r2SCAN+SOC predicts that IrZn₂Mg (Fm-3m, no. 225) has a density of states within about 0.2 eV of the Fermi level of 0.363 states/eV per atom and a mean Fermi velocity of 8.111 10⁵ m/s.